Hf2Bi (#139) was studied in r2SCAN+rVV10, where its ρ equals 13.90 g/cc, its E_compound − E_competing phases equals 36 meV/atom, its E_coh equals 5.51 eV atom⁻¹ and its D(E_F) equals 0.70 per eV per atom.

CuTcO4 (#227) was studied in DFT-r2SCAN, where its ρ equals 4.83 g/cc, its E_compound − E_competing phases equals 53 meV/atom and its E_coh equals 4.82 eV atom⁻¹.

Within DFT-r2SCAN, B2 LiMg (#221) is found to have a ρ of 1.28 g/cc, an E_compound − E_competing phases of -3 meV/atom, an E_coh of 1.70 eV atom⁻¹ and a D(E_F) of 0.39 per eV per atom.

PtTe (#166) was studied in r2SCAN+rVV10, where its ρ equals 11.26 g/cc, its E_compound − E_competing phases equals 154 meV/atom, its E_coh equals 4.53 eV atom⁻¹ and its D(E_F) equals 0.49 per eV per atom.

Within DFT-PBE, Cs4LiSiO4 (#2) is found to have a ρ of 2.56 g/cc, an E_compound − E_competing phases of -17 meV/atom, an E_coh of 4.01 eV atom⁻¹ and a D(E_F) of 0.20 per eV per atom.

Within DFT-r2SCAN, W2B (I4/mcm) is found to have a ρ of 17.09 g/cc, an E_compound − E_competing phases of -13 meV/atom, an E_coh of 7.64 eV atom⁻¹ and a D(E_F) of 0.54 per eV per atom. When it is measured, the density is 17.09 g/cm³ (tetragonal, theoretical density).

Within DFT-r2SCAN, V4RuRh2Pt (#6) is found to have a ρ of 10.76 g/cc, an E_compound − E_competing phases of 37 meV/atom, an E_coh of 5.63 eV atom⁻¹ and a D(E_F) of 0.48 per eV per atom.

Within r2SCAN+rVV10, Cs2BeO2 (#14) is found to have a ρ of 4.80 g/cc, an E_compound − E_competing phases of 12 meV/atom and an E_coh of 4.24 eV atom⁻¹.

Within DFT-r2SCAN, KLuBr4 (#13) is found to have a ρ of 4.02 g/cc, an E_compound − E_competing phases of 26 meV/atom and an E_coh of 3.79 eV atom⁻¹.

MgPd2 (#62) was studied in DFT-r2SCAN, where its ρ equals 8.58 g/cc, its E_compound − E_competing phases equals -12 meV/atom, its E_coh equals 3.89 eV atom⁻¹ and its D(E_F) equals 0.20 per eV per atom.

Within DFT-r2SCAN, Li4Ni5O7 (#164) is found to have a ρ of 5.28 g/cc and an E_coh of 4.55 eV atom⁻¹.

Within DFT-r2SCAN, rhombohedral YOF (R-3m) is found to have a ρ of 5.23 g/cc, an E_compound − E_competing phases of -28 meV/atom and an E_coh of 6.82 eV atom⁻¹. In the lab, it shows a density of 5.23 g/cm³ (rhombohedral, powder, X-ray density, X-ray diffraction).